| Compound | System | Theory | Remark | Surface energy (mean of both faces, relative to the crystal and free H2O at 0 K) [J/m2] |
|---|---|---|---|---|
| vacuum-separated Hf0.5Zr0.5O2 (001) slab containing 2 cation planes and constructed from the tetragonal structure (space group P42/nmc) | indices defined for lattice constants 3.6, 3.6, 5.2 Å, hafnium and zirconium occupying alternate planes, double-sided adsorption with 2 H2O per side in a 26 Å² cell | LDA on r²SCAN+rVV10 geometries | the same calculation in r2SCAN+rVV10 missed its lab check; it may have no barrier to the lower form; only metastable | -0.49 |